LDA run on BaNi3 (R-3m), +1% uniaxial strain along [0001] finished: volume = 18.1 Å^3/atom
PBEsol run on MoW3N4 (Amm2) finished: elastic Debye temperature θ_D = 537.2 K